alpha-Hf, (10-10) in-plane biaxial strain of +1%; HSE06; softest optical mode frequency at q = 0 (negative if unstable) 37.44 cm⁻¹